Computed values

* MnAlPb in I4mm, No. 107: HISS (remark: doubtful: it relaxed to a cell whose proportions differ from the given one's by over 8%; without LO-TO splitting) highest-frequency Γ mode without LO–TO splitting 209 cm⁻¹
* Sc2AsTe in P63/mmc, No. 194: DFT-r2SCAN (remark: without LO-TO splitting) highest-frequency Γ mode without LO–TO splitting 264 cm⁻¹
* beta-PtO2: PET-OMAD-S+D3(BJ) (machine-learned potential) (remark: without LO-TO splitting) highest-frequency Γ mode without LO–TO splitting 698 cm⁻¹ [lab value: PtO2 (α, P-3m1): highest zone-centre phonon 560 cm⁻¹ (Eg, highest of Raman-active modes only, Raman scattering)]
* NiAgCu2 in I-4m2, No. 119: DFT-HSE06 (remark: without LO-TO splitting) highest-frequency Γ mode without LO–TO splitting 228 cm⁻¹
* Ti4PAsBiSb in P2/m, -3% biaxial strain in the (001) plane: MACE-MPA-0 (machine-learned potential) (remark: without LO-TO splitting) highest-frequency Γ mode without LO–TO splitting 410 cm⁻¹
* SrAuLiSi2 in I-4m2, No. 119: DFT-PBEsol (remark: without LO-TO splitting) highest-frequency Γ mode without LO–TO splitting 403 cm⁻¹
* Ti4PtAg in P4/mmm, No. 123: EAM (force field) (remark: doubtful: it relaxed to a cell whose proportions differ from the given one's by over 8%; without LO-TO splitting) highest-frequency Γ mode without LO–TO splitting 262 cm⁻¹
* GaAl2P3 in Immm, No. 71: GFN1-xTB (tight binding) (remark: without LO-TO splitting) highest-frequency Γ mode without LO–TO splitting 257 cm⁻¹
* VW2MoSi8 in Pmmm, No. 47: DFT-PBEsol (remark: without LO-TO splitting) highest-frequency Γ mode without LO–TO splitting 458 cm⁻¹
* Mg2Cu3Si in R-3m, No. 166: DFT-PBEsol (remark: without LO-TO splitting) highest-frequency Γ mode without LO–TO splitting 385 cm⁻¹
* Rb2NaGaI4 in P2/m, No. 10: DFT-PBEsol (remark: without LO-TO splitting) highest-frequency Γ mode without LO–TO splitting 126 cm⁻¹
* Y2BiO2 in I4/mmm, No. 139, -1.2% (100) biaxial strain: DFT-HSE06 (remark: without LO-TO splitting) highest-frequency Γ mode without LO–TO splitting 545 cm⁻¹
* HfTaIr2 in Pm: DFT-PBEsol (remark: without LO-TO splitting) highest-frequency Γ mode without LO–TO splitting 183 cm⁻¹
* Al2CTe in P-4m2, No. 115: DFT-PBEsol (remark: without LO-TO splitting) highest-frequency Γ mode without LO–TO splitting 654 cm⁻¹
* BaHgAsH in P4/nmm: DFT-PBEsol (remark: without LO-TO splitting) highest-frequency Γ mode without LO–TO splitting 774 cm⁻¹
* ordered Mg0.2Cd0.2Zn0.6S in R3m, No. 160, +1% (0001) biaxial strain: DFT-PBEsol (remark: without LO-TO splitting) highest-frequency Γ mode without LO–TO splitting 386 cm⁻¹
* In3AsSb2 in P63mc: DFT-PBEsol (remark: without LO-TO splitting) highest-frequency Γ mode without LO–TO splitting 203 cm⁻¹
* LuCu4Au in F-43m, No. 216: DFT-PBEsol (remark: without LO-TO splitting) highest-frequency Γ mode without LO–TO splitting 310 cm⁻¹
* AlIn3P3Sb in Pm, +1.2% uniaxial strain along [100]: DFT-r2SCAN (remark: without LO-TO splitting) highest-frequency Γ mode without LO–TO splitting 415 cm⁻¹
* MnRu2As in Fm-3m: DFT-r2SCAN (remark: without LO-TO splitting) highest-frequency Γ mode without LO–TO splitting 260 cm⁻¹
* ordered Ba0.5Sr0.5ScTe3 in Cm, No. 8: DFT-r2SCAN (remark: without LO-TO splitting) highest-frequency Γ mode without LO–TO splitting 216 cm⁻¹
* ordered Sc0.25In0.5Al0.25N in P2/m, No. 10: PET-OMAD-S (machine-learned potential) (remark: without LO-TO splitting) highest-frequency Γ mode without LO–TO splitting 620 cm⁻¹
* VCr2 in Fd-3m, No. 227: SevenNet-l3i5 (machine-learned potential) (remark: without LO-TO splitting) highest-frequency Γ mode without LO–TO splitting 382 cm⁻¹
* BaLaAuS3 in Cmcm, No. 63: SevenNet-l3i5 (machine-learned potential) (remark: without LO-TO splitting) highest-frequency Γ mode without LO–TO splitting 252 cm⁻¹